Computed values

We ran r2SCAN+U+rVV10 on MnCl2·H2O (Pnma) and found that its mean Bader basin volume V_Bader of Mn is 11.0 Å³, its mean Bader basin volume V_Bader of O is 18.6 Å³, its mean Bader basin volume V_Bader of H is 2.1 Å³ and its mean Bader basin volume V_Bader of Cl is 29.7 Å³.
We ran r2SCAN+U on F4 Mn1 Sr1 (I4/mcm, No. 140) and found that its me* in the ab plane is 0.59 m₀ and its electron mass parallel to the c-axis is 0.63 m₀.
When In3 S3 Se1 (I-43m, No. 217) is calculated with HSE, the calculated bandgap is 0.00 eV.
We ran r²SCAN on Mg1 Pt6 Zn8 (R-3, No. 148) and found that its density of states at the Fermi level with spin-orbit coupling is 0.38 per eV per atom and its E_coh with spin-orbit coupling is 3.43 eV atom⁻¹.
We ran r²SCAN on Al5 Co4 Zn1 (P4/mmm, No. 123) (remark: metallic, and in good metals electrons carry most of the heat) and found that its B/G is 1.57, its longitudinal sound velocity is 6.86 km s⁻¹, its shear sound velocity is 4.02 km s⁻¹, its average speed of sound is 4.46 km s⁻¹, its Debye temperature θD is 579 K and its amorphous limit of the lattice thermal conductivity is 1.6 W/mK.
When Cu2 Gd2 O2 Se1 Te1 (P4mm, No. 99) is calculated with r²SCAN, the O 2p electron count per atom (filled states) is 4.8, the O 2p-band center vs. VBM (occupied states) is -4.38 eV, the Te 5s electron count per atom (filled states) is 1.7, the Te 5s-band center vs. VBM (occupied states) is -11.76 eV, the Te 5p electron count per atom (filled states) is 4.8 and the Te 5p-band center vs. VBM (occupied states) is -3.21 eV.
We ran r2SCAN+rVV10 on As1 I3 P2 Sr6 (C2/m, No. 12) and found that its EFG Vzz (As) is 3.59 ×10²¹ V/m², its asymmetry parameter η of the As EFG tensor is 0.01, its As quadrupolar coupling constant CQ (absolute value) is 27.0 MHz, its highest-frequency As NQR line is 13.5 MHz, its EFG Vzz (P) is 1.51 ×10²¹ V/m² and its asymmetry parameter η of the P EFG tensor is 0.00.
When V4Mn3Ru (Pmmm) is calculated with r²SCAN, the shear modulus μ is 88.4 GPa, the E-modulus is 210 GPa, the Poisson's ratio ν is 0.19, the density is 7.26 g cm⁻³, the bulk modulus is 112 GPa and the A^U is 0.03.
When C3 S3 Ta4 Ti2 (C2/c, No. 15) is calculated with r²SCAN, the N(EF) is 0.30 per eV per atom.
When Au1 Pd2 W1 (R-3m, No. 166) is calculated with r²SCAN, the minimum W–Pd interatomic distance is 2.73 Å and the nearest-neighbour spacing d(Au–Au) is 2.81 Å.
We ran r²SCAN on Ca3 Ge4 Ni4 (I-43m, No. 217) and found that its elastic stiffness constant C11 is 160 GPa, its elastic stiffness constant C12 is 63.4 GPa and its elastic stiffness constant C44 is 41.2 GPa.
We ran r2SCAN+rVV10 on S4 Tl4 U1 (C2/m, No. 12) and found that its magnetization M is 0.22 Bohr magnetons per atom.